Q: What does GGA-PBE give for bcc cobalt?
A: The density is 8.868 g/cm³, the mean distance to the nearest neighbour is 2.429 Å, the lattice constant a is 2.805 Å and the mean distance from the Co site to its 8 nearest neighbours is 2.429 Å.
As measured, it has a = 2.827 Å (bcc). As measured, Co (α, hcp, P63/mmc) has a density of 8.9 g/cm³ (293 K).

Q: What does r²SCAN give for Zr2TlC (P63/mmc)?
A: The density is 8.923 g/cm³, the mean distance to the nearest neighbour is 2.527 Å, the lattice constant a is 3.380 Å, the lattice constant c is 15.00 Å and the mean distance from the Tl site to its 12 nearest neighbours is 3.285 Å.
When it is measured, the density is 9.17 g/cm³ (M2AX (211 MAX phase), theoretical density from lattice parameters) and a = 3.36, c = 14.78 Å (M2AX (211 MAX phase)).